r²SCAN run on InGaZnO4 in a low-density amorphous state at 5.53 g/cm³, Zn atom (bonded to 4 O and 1 H; to 3 O without the defect; 1.76 Å from the defect) at an O vacancy holding one H (charge +1; as H on metal; the missing O was bonded to 1 Ga and 2 Zn; nearest metals Zn at 2.1 Å, Ga at 2.2 Å, Zn at 2.5 Å, Zn at 3.3 Å and Ga at 3.8 Å) (remark: not checked against measurements; a learned potential made the glass; includes a lasting rearrangement of the glass; without the cell's charged background, about 0.2 eV higher per unit of positive charge; with the core hole its sign may differ) finished: initial-state chemical shift of the Zn 1s binding energy from its mean in the defect-free film = 0.35 eV, initial-state ΔBE(Zn 1s) vs. the same atom without the defect = 0.28 eV